Calculated properties

[mBEEF] Pd4Ni (Immm), on the lattice of Rh4Ni: electronic DOS in a window of about ±0.2 eV centered on the Fermi energy = 0.950 states/eV per atom, spin polarisation of the electronic states near the Fermi level = -52.31 %, maximum site-projected spin moment = 1.158 Bohr magnetons
[MACE-MPA-0 (machine-learned potential)] AlZn₅Ag₂ (I4/mmm, #139): second-order elastic constant C44 = 14.31 GPa, isotropic Poisson ratio (VRH) = 0.396, polycrystalline longitudinal sound velocity = 3.533 km s⁻¹, transverse elastic wave velocity in the polycrystal = 1.465 km s⁻¹, θD from elastic constants = 197.5 K
[PET-OMat-S (machine-learned potential)] MoTa₂Ti (Fm3̄m, #225): formation energy from the elements = -0.04 eV/atom
[r²SCAN] Mg₃Sr₂O₅ (Immm, #71), -0.8% uniaxial strain parallel to [001]: V/N = 12.9 Å^3/atom
[MS-PBEl] ZnHf₂La (P4/mmm, #123): formation energy from the elements = 0.04 eV/atom
[HSE06] In₅P₂As₃ (Cm, #8), external pressure of 6 GPa: lowest ω_opt(Γ) (< 0 if imaginary) = 46.68 cm⁻¹
[PBEsol] V₂Rb₂Br₃Cl₃ (Pm, #6) (remark: not the ground state; doubtful: two programs disagree under PBEsol): net spin moment = 0.60 μB/atom
[PET-MAD-S 1.6+D3(BJ) (machine-learned potential)] Mg₂AsP₇ (P1, #1): shear modulus (VRH average) = 37.73 GPa, E_VRH = 94.23 GPa, highest Γ-point phonon frequency of the simulation cell = 461.4 cm⁻¹, mixing enthalpy with respect to P21/c MgP₄ and P21/c MgAs₄ = 10.17 meV atom⁻¹, isotropic Poisson ratio (VRH) = 0.249, polycrystalline longitudinal sound velocity = 6.276 km s⁻¹